Relaxed structures from a DFT study of Cu at the Σ9 (221)[1-10] symmetric tilt grain boundary in fcc Ir

They can include metastable forms and reference structures, such as a clean host or a free molecule. Learned potentials proposed many of the starting structures, and made any amorphous part.

A bicrystal and its third vector (CuIr151), relaxed in r2SCAN:
152
Lattice="5.4376 8.1564 -0.0009 -5.4376 8.1564 -0.0009 0 -0.0028 24.9436" pbc="T T T"
Ir -3.399 6.169 0.549
Ir -0.68 6.169 0.549
Ir 2.038 6.173 0.545
Ir -0.679 14.329 0.545
Ir -4.757 8.353 1.168
Ir -2.039 8.352 1.171
Ir 0.678 8.353 1.169
Ir 3.398 8.353 1.168
Ir -0.681 2.532 1.72
Ir -3.399 10.69 1.718
Ir -0.68 10.69 1.719
Ir 2.039 10.688 1.719
Ir -2.039 4.751 2.404
Ir 0.68 4.755 2.406
Ir -2.039 12.908 2.403
Ir 0.679 12.911 2.406
Ir -3.396 7.018 3.06
Ir -0.682 7.018 3.06
Ir 2.039 7.017 3.056
Ir -0.68 15.173 3.056
Ir 0.68 1.139 3.672
Ir -2.039 9.295 3.688
Ir 0.679 9.296 3.672
Ir 3.398 9.293 3.675
Ir -0.678 3.394 4.307
Ir 2.036 3.394 4.305
Ir -0.678 11.55 4.305
Ir 2.037 11.55 4.306
Ir -2.039 5.658 4.976
Ir 0.68 5.663 4.972
Ir 3.398 5.661 4.976
Ir 0.679 13.819 4.972
Ir -3.405 7.944 5.612
Ir -0.674 7.944 5.612
Ir 2.038 7.953 5.6
Ir 4.758 7.953 5.601
Ir 0.682 2.039 6.24
Ir -2.039 10.19 6.235
Ir 0.677 10.195 6.24
Ir 3.398 10.195 6.238
Ir -0.678 4.282 6.874
Ir 2.044 4.28 6.878
Ir -0.685 12.437 6.878
Ir 2.037 12.439 6.873
Ir -2.039 6.572 7.506
Ir 0.683 6.568 7.501
Ir 3.398 6.567 7.506
Ir 0.676 14.725 7.501
Ir -3.402 8.839 8.176
Ir -0.677 8.839 8.177
Ir 2.04 8.84 8.169
Ir 4.756 8.84 8.169
Ir 0.688 2.944 8.811
Ir -2.039 11.091 8.794
Ir 0.671 11.101 8.811
Ir 3.398 11.095 8.802
Ir -3.401 5.218 9.419
Ir -0.678 5.218 9.419
Ir 2.04 5.218 9.417
Ir -0.681 13.375 9.417
Ir -4.754 7.486 10.078
Ir -2.039 7.483 10.066
Ir 0.675 7.486 10.077
Ir 3.398 7.465 10.073
Ir -0.674 1.542 10.755
Ir -3.4 9.715 10.759
Ir -0.678 9.715 10.76
Ir 2.033 9.698 10.754
Ir -2.039 3.884 11.313
Ir 0.674 3.884 11.307
Cu -2.039 12.009 11.307
Ir 0.685 12.04 11.306
Ir 2.076 6.043 11.927
Ir -3.398 6.065 11.921
Ir -0.681 6.065 11.921
Ir -0.718 14.2 11.927
Ir 0.682 1.981 13.015
Ir -2.039 10.113 12.988
Ir 0.677 10.137 13.015
Ir 3.398 10.134 13.013
Ir -3.407 7.95 13.636
Ir -0.672 7.95 13.636
Ir 2.04 7.957 13.635
Ir 4.756 7.957 13.635
Ir -2.039 5.615 14.182
Ir 0.681 5.62 14.179
Ir 3.398 5.623 14.199
Ir 0.678 13.776 14.179
Ir -0.678 3.398 14.872
Ir 2.047 3.396 14.861
Ir -0.688 11.553 14.861
Ir 2.037 11.555 14.871
Ir 0.683 1.137 15.528
Ir -2.039 9.287 15.522
Ir 0.676 9.293 15.528
Ir 3.398 9.284 15.511
Ir -3.399 7.009 16.14
Ir -0.68 7.009 16.14
Ir 2.037 7.012 16.142
Ir -0.678 15.168 16.142
Ir -2.039 4.754 16.774
Ir 0.681 4.753 16.769
Ir -2.039 12.91 16.773
Ir 0.678 12.91 16.769
Ir -0.682 2.486 17.439
Ir -3.399 10.644 17.438
Ir -0.68 10.644 17.439
Ir 2.04 10.642 17.438
Ir -4.758 8.354 18.068
Ir -2.039 8.353 18.064
Ir 0.679 8.354 18.069
Ir 3.398 8.356 18.069
Ir -3.4 6.109 18.704
Ir -0.679 6.109 18.704
Ir 2.039 6.111 18.704
Ir -0.681 14.267 18.704
Ir -2.039 3.867 19.339
Ir 0.681 3.868 19.34
Ir -2.039 12.023 19.342
Ir 0.678 12.024 19.34
Ir -0.68 1.578 19.969
Ir -3.398 9.735 19.968
Ir -0.681 9.735 19.968
Ir 2.039 9.734 19.968
Ir -4.758 7.466 20.636
Ir -2.039 7.466 20.636
Ir 0.68 7.466 20.636
Ir 3.398 7.466 20.636
Ir -3.399 5.21 21.269
Ir -0.68 5.21 21.269
Ir 2.038 5.21 21.269
Ir -0.679 13.366 21.269
Ir 0.68 2.933 21.886
Ir -2.039 11.088 21.887
Ir 0.679 11.089 21.886
Ir 3.398 11.089 21.885
Ir -3.399 8.824 22.535
Ir -0.68 8.824 22.536
Ir 2.039 8.825 22.538
Ir 4.758 8.825 22.538
Ir -2.039 6.603 23.224
Ir 0.68 6.603 23.224
Ir 3.398 6.604 23.222
Ir 0.679 14.76 23.224
Ir -0.68 4.269 23.777
Ir 2.039 4.268 23.776
Ir -0.68 12.425 23.776
Ir 2.039 12.425 23.776
Ir 0.679 2.085 24.396
Ir -2.039 10.24 24.397
Ir 0.68 10.241 24.396
Ir 3.398 10.243 24.395

A bicrystal and its third vector (CuIr75), relaxed in r2SCAN:
76
Lattice="5.4376 0 0 2.7188 8.1564 -0.0013 -0.0001 -0.0039 24.9296" pbc="T T T"
Ir 4.76 6.178 0.548
Ir 7.479 6.178 0.548
Ir 0.683 0.202 1.173
Ir 3.401 0.203 1.173
Ir 2.038 2.536 1.723
Ir 4.762 2.536 1.723
Ir 3.401 4.758 2.405
Ir 6.12 4.761 2.408
Ir 4.762 7.021 3.06
Ir 7.479 7.021 3.06
Ir 0.682 1.143 3.689
Ir 3.401 1.14 3.678
Ir 2.044 3.396 4.305
Ir 4.758 3.396 4.305
Ir 3.401 5.661 4.973
Ir 6.12 5.661 4.979
Ir 4.758 7.944 5.609
Ir 7.482 7.944 5.609
Ir 0.683 2.036 6.232
Ir 3.401 2.036 6.244
Ir 2.041 4.28 6.88
Ir 4.762 4.28 6.879
Ir 3.401 6.572 7.501
Ir 6.12 6.558 7.506
Ir 2.04 0.681 8.179
Ir 4.762 0.681 8.179
Ir 3.401 2.939 8.818
Ir 6.12 2.935 8.795
Ir 2.036 5.214 9.418
Ir 4.766 5.214 9.418
Ir 3.401 7.471 10.068
Ir 6.12 7.472 10.076
Ir 2.047 1.552 10.754
Ir 4.754 1.552 10.755
Cu 6.12 3.85 11.313
Ir 3.401 3.904 11.304
Ir 4.804 6.042 11.922
Ir 7.434 6.041 11.922
Ir 0.68 1.948 12.979
Ir 3.399 1.978 12.996
Ir 4.756 7.947 13.624
Ir 7.478 7.946 13.625
Ir 3.399 5.614 14.16
Ir 6.118 5.629 14.195
Ir 2.036 3.393 14.849
Ir 4.76 3.393 14.848
Ir 0.679 1.136 15.517
Ir 3.398 1.123 15.496
Ir 4.755 7.008 16.135
Ir 7.479 7.008 16.136
Ir 6.117 4.749 16.76
Ir 3.398 4.751 16.752
Ir 2.039 2.487 17.426
Ir 4.756 2.487 17.426
Ir 0.679 0.201 18.054
Ir 3.398 0.2 18.056
Ir 2.039 6.11 18.692
Ir 4.756 6.11 18.691
Ir 3.398 3.868 19.325
Ir 6.117 3.869 19.333
Ir 2.039 1.581 19.954
Ir 4.757 1.581 19.954
Ir 3.398 7.47 20.625
Ir 6.117 7.469 20.626
Ir 2.039 5.215 21.255
Ir 4.757 5.215 21.255
Ir 3.398 2.938 21.873
Ir 6.117 2.937 21.875
Ir 2.038 0.675 22.524
Ir 4.758 0.675 22.524
Ir 3.399 6.607 23.206
Ir 6.117 6.608 23.211
Ir 2.038 4.273 23.764
Ir 4.757 4.273 23.764
Ir 3.398 2.09 24.386
Ir 6.117 2.091 24.386

A bicrystal and its third vector (CuIr37), relaxed in r2SCAN:
38
Lattice="2.7188 0 0 0 8.1564 -0.0006 -0.0004 -0.002 24.898" pbc="T T T"
Ir 2.038 6.185 0.547
Ir 0.679 0.209 1.176
Ir 2.038 2.544 1.721
Ir 0.679 4.766 2.408
Ir 2.039 7.029 3.059
Ir 0.679 1.149 3.69
Ir 2.039 3.401 4.303
Ir 0.679 5.666 4.974
Ir 2.039 7.943 5.608
Ir 0.679 2.04 6.239
Ir 2.039 4.287 6.885
Ir 0.68 6.572 7.501
Ir 2.039 0.685 8.187
Ir 0.68 2.945 8.799
Ir 2.039 5.237 9.408
Ir 0.68 7.47 10.087
Ir 2.039 1.568 10.746
Cu 0.679 3.852 11.272
Ir 2.039 5.997 11.908
Ir 0.678 1.96 12.956
Ir 2.037 7.945 13.59
Ir 0.678 5.632 14.156
Ir 2.038 3.397 14.806
Ir 0.678 1.13 15.474
Ir 2.038 7.012 16.107
Ir 0.678 4.749 16.722
Ir 2.038 2.487 17.391
Ir 0.678 0.203 18.025
Ir 2.038 6.111 18.659
Ir 0.678 3.87 19.297
Ir 2.037 1.584 19.924
Ir 0.678 7.471 20.595
Ir 2.037 5.215 21.222
Ir 0.678 2.94 21.842
Ir 2.038 0.677 22.493
Ir 0.678 6.608 23.174
Ir 2.038 4.277 23.734
Ir 0.678 2.094 24.353
